Calculated properties

rVV10 gives C2I4O2Pt2 (C2/c) (at 1 GPa) a m_h* (harmonic average over directions) of 1.682 m_e.
r²SCAN predicts that BeCu2SiTeSe3 (P1) has a m_h* (harmonic average over directions) of 0.320 m_e.
HLE17 gives Bi2YS4I (C2/m) (remark: doubtful) a m_h* (harmonic average over directions) of 0.865 m_e.
AM05 gives LiAgAlInS4 (I-4) (under +2.25% shear between [001] and [100]) (remark: doubtful) a m_h* (harmonic average over directions) of 1.558 m_e.
r²SCAN gives Bi2MoO6 (Aea2) (remark: doubtful) a m_h* (harmonic average over directions) of 2.491 m_e.
r²SCAN gives Mg5TeSe4 (Immm) ((100) biaxial strain, ε = +2%) a m_h* (harmonic average over directions) of 0.435 m_e, a total energy per atom referenced to zero strain of 7.054 meV/atom and a mean biaxial stress (tension positive) of 2.570 GPa.
r²SCAN gives CsK5P2 (P3m1) (remark: doubtful) a m_h* (harmonic average over directions) of 2.070 m_e.
GGA-PBEsol predicts that Bi3O4Br (P4/mmm) (remark: doubtful) has a m_h* (harmonic average over directions) of 2.943 m_e.
r²SCAN predicts that Sr2PbB3P3O15 (C2) (remark: doubtful) has a m_h* (harmonic average over directions) of 1.675 m_e.
r²SCAN gives Ge2Bi2Te5 (Cm) (remark: doubtful: the gap is so narrow that the bands may be inverted) a m_h* (harmonic average over directions) of 0.282 m_e.
LDA predicts that Si3GeC2 (Cmc21) has a m_h* (harmonic average over directions) of 0.591 m_e.
vdW-DF-C09 gives C2H6O6 (P21/c) (remark: doubtful) a m_h* (harmonic average over directions) of 1.742 m_e.